Task: estimate the BLYP result for NbAg2 [P6/mmm].
Answer: DOS within ~0.4 eV of E_F 0.440 states/eV per atom

Q: What does mBEEF give for W3VSi2C6 [P3m1] (at 5 GPa)?
A: The DOS within ~0.4 eV of E_F is 0.463 states/eV per atom.

Q: What does HSE06 give for L21 HfPd2Al?
A: The DOS within ~0.4 eV of E_F is 0.424 states/eV per atom.

Task: estimate the LDA result for Y2CrN [C2/m].
Answer: DOS within ~0.4 eV of E_F 0.949 states/eV per atom, spin polarisation in the vicinity of the Fermi level -10.04 % and largest atomic spin magnetic moment 3.634 Bohr magnetons

Task: estimate the rVV10 result for 1T-SiTe2 [P-3m1] (remark: doubtful).
Answer: DOS within ~0.4 eV of E_F 0.525 states/eV per atom

Q: What does HSE06 give for Ni2PdS4 [Cmmm]?
A: The DOS within ~0.4 eV of E_F is 0.386 states/eV per atom and the highest Γ-point phonon frequency of the simulation cell is 359.8 1/cm.

Q: What does vdW-DF-cx give for γ''-NbNi3?
A: The DOS within ~0.4 eV of E_F is 0.532 states/eV per atom.

Task: estimate the PBEsol result for Ta2FeZn3 [R-3m] (using the Zr2FeZn3 cell parameters).
Answer: DOS within ~0.4 eV of E_F 0.937 states/eV per atom, highest Γ-point phonon frequency of the simulation cell 317.1 1/cm and largest atomic spin magnetic moment 2.091 Bohr magnetons